| crystal | space group | case | functional | remark | result |
|---|---|---|---|---|---|
| ZnGaInO₄ | P2/m | S_O, Ga and Zn ordered in rows, charge +3, spin 1/2, on the O site with 3 In and 1 Zn at a mean 2.12 Å, about C1 symmetry, nucleus: O with 2 Zn at 1.85 to 1.97 Å and 1 Ga at 1.86 Å, 3.37 Å from the atom with the most spin | r²SCAN on HSE06 geometries | this charge is never the stable one | nuclear quadrupole coupling constant of ¹⁷O 4.18 MHz; spin-up minus spin-down electron count in the atom's Voronoi cell 0.043 electrons |
| α-cristobalite SiO2(101) with 4.9 single silanols per nm² | - | O atom (bonded to C and Hf; one of 4 alike) of intact adsorbed Hf(OiPr)4, coverage 0.61 per nm² | r²SCAN on r²SCAN+rVV10 geometries | at best metastable, as a reacted form is lower | ground-state Bader charge of O -1.23 e; Bader charge of O with the core hole (hole charge included) -0.71 e; increase in the adsorbate's Bader electron population with the core hole (an overestimate of the charge transfer) 0.07; range of initial-state O 1s core-level shifts among like atoms (max − min) 0.31 eV |